Calculated properties

[MACE-MPA-0 (machine-learned potential)] trigonal Sn7Ge4Si (P3m1), (0001)-plane biaxial strain: +0.8%: cell volume per atom = 30.0 Å³/atom
[BEEF-vdW] B2 MgSc (Pm-3m): density of states N(E) averaged over approximately E_F ± 0.4 eV = 1.133 states/eV per atom
[r2SCAN] tetragonal Ba2AuAl7 (P-4m2) (remark: doubtful): ρ_ph(300 K) in the ab plane = 46.74 μΩ·cm
[revTPSS] ZnGeSe3 (R-3) (remark: doubtful: the gap is so narrow that the bands may be crossed or inverted): theoretical minimum direct energy gap = 0.214 eV
[PBEsol] trigonal CsKPF6 (P3m1): bulk modulus K = 12 GPa
[HSE06] tetragonal MgBe2ZnS4 (P-42m), biaxially strained by +2% in the (001) plane, cell otherwise fixed: theoretical band gap = 4.26 eV
[WC] AuCu I, ε_[001] = -1.6%, uniaxial: density of states N(E) averaged over approximately E_F ± 0.2 eV = 0.304 states/eV per atom
[LDA] Zn3S2Te (I-4m2), +3.6% biaxial strain in the (001) plane, other dimensions held: energy relative to the unstrained structure = 25.17 meV atom⁻¹, mean biaxial stress (tension positive) = 5.058 GPa
[r2SCAN+SOC] CuCd2GaSe4 (I-42m), on the lattice of CuHg2GaSe4: theoretical minimum direct energy gap = 0.469 eV
[PBEsol] monoclinic lutetium pyrogermanate (C2/m): VRH shear modulus G = 51.66 GPa, Hill-averaged Young's modulus = 137.7 GPa, Poisson's ratio (Hill) = 0.333, longitudinal sound speed in the polycrystalline material = 5.513 km/s, v_t (polycrystal) = 2.762 km/s
[optB86b-vdW] hexagonal Ga2Sb (P6_3/mmc), ε_[0001] = +2.4%, uniaxial: cell volume per atom = 22.5 Å³/atom
[PBEsol] fluorite-type platinum dialuminide (Fm-3m), ε_[001] = -2.4%, uniaxial: density of states N(E) averaged over approximately E_F ± 0.2 eV = 0.393 states/eV per atom, avg. Fermi velocity v_F = 9.874 10⁵ m/s, energy relative to the unstrained structure = 3.006 meV atom⁻¹, applied uniaxial stress (σ > 0 for tension) = -2.438 GPa
[HSE06] tetragonal MnBeZn2O4 (I-42m), ε_[110] = -0.8%, uniaxial: theoretical band gap = 2.18 eV
[HSE06] Cd5Se3Te2 (R3m): frequency of the lowest Γ-point optical mode (negative values denote imaginary frequencies) = 22.65 cm⁻¹
[HSE06+D3(BJ)] trigonal Ga4TeS3 (P3m1), biaxially strained by -2.25% in the (0001) plane, cell otherwise fixed: theoretical minimum direct energy gap = 1.061 eV, mean biaxial stress (tension positive) = -3.971 GPa, energy relative to the unstrained structure = 10.70 meV atom⁻¹
[HSE06] rhombohedral In4NPAs2 (R3m), ε_[1-100] = +1%, uniaxial: cell volume per atom = 24.4 Å³/atom
[PBEsol] hexagonal Ti4C2AsP (P-6m2): bulk modulus K = 189 GPa
[r2SCAN] orthorhombic AgNi2Au2Sn (Imm2) (remark: doubtful: the cell and its end members may not have kept one structure): mixing enthalpy with respect to F-43m AgNi4Sn and F-43m AgAu4Sn = 38.29 meV atom⁻¹
[DD-RSH-CAM] tetragonal KNa2PO4 (I-42m), same cell size and shape as KNa2AsO4: theoretical minimum direct energy gap = 8.898 eV
[PBEsol] rhombohedral InAl4PAs4 (R3m): cell volume per atom = 23.4 Å³/atom
[r2SCAN] monoclinic Pt4Al3Ge (Pm): cell volume per atom = 15.9 Å³/atom
[MACE-MPA-0 (machine-learned potential)] Tl3VO4 (Imm2), -1.5% uniaxial strain along [100]: energy relative to the unstrained structure = 0.615 meV atom⁻¹, applied uniaxial stress (σ > 0 for tension) = -0.590 GPa
[r2SCAN] tetragonal CdPb4Te5 (I4/mmm): D_calc = 7.794 g/cm3, mean nearest-neighbour distance = 3.124 Å, a = 4.583 Å, c lattice constant = 32.04 Å, average Pb-site bond length (6 nearest neighbors) = 3.246 Å
[r2SCAN+D3(BJ)] monoclinic Sr4Te2BrCl3 (Cm): formation enthalpy = -2.52 eV atom⁻¹
[PBEsol] chalcopyrite silver aluminum selenide (I-42d), under uniaxial strain of +2% in the [100] direction, other dimensions fixed (remark: without LO-TO splitting): highest phonon wavenumber at q = 0 (without LO–TO splitting) = 346 cm⁻¹
[HSE06] Ir2InPb (P4/mmm): density of states N(E) averaged over approximately E_F ± 0.2 eV = 0.254 states/eV per atom, avg. Fermi velocity v_F = 9.267 10⁵ m/s, VRH shear modulus G = 35.70 GPa, Hill-averaged Young's modulus = 100.3 GPa, elastic tensor component C11 = 299.1 GPa, elastic tensor component C12 = 82.04 GPa
[CHGNet 0.3.0 (machine-learned potential)] tetragonal Mg2ScSn (P4/mmm), (001)-plane biaxial strain: +1.2%: energy relative to the unstrained structure = 0.422 meV atom⁻¹, mean biaxial stress (tension positive) = 0.294 GPa
[r2SCAN+D3(BJ)] In2S3 (C2/m), +3% biaxial strain in the (001) plane: theoretical minimum direct energy gap = 1.393 eV [expt.: unstrained In2S3 (β, I41/amd): smallest direct gap 2.03 eV (300 K, optical)]
[PET-OMat-S (machine-learned potential)] tetragonal CaOs2As2 (I4/mmm): frequency of the lowest Γ-point optical mode (negative values denote imaginary frequencies) = 90.80 cm⁻¹
[HISS] orthorhombic Ca2Au (Cmce), under uniaxial strain of +1% in the [100] direction, other dimensions fixed: theoretical band gap = 0.00 eV
[GFN1-xTB (tight binding)] InGa5BP7 (R3m): cell volume per atom = 21.4 Å³/atom
[PET-OMat-S+D3(BJ) (machine-learned potential)] AlPSnS (P3m1): cell volume per atom = 23.3 Å³/atom